Calculated properties

rutile titanium dioxide (+1.5% biaxial (100) strain at constant perpendicular cell length) was studied in HSE06 hybrid DFT, where its calculated smallest valence-to-conduction band gap at the same k-point equals 3.287 eV. As measured, unstrained TiO2 (rutile, P42/mnm) has a smallest direct gap of 3.2 eV.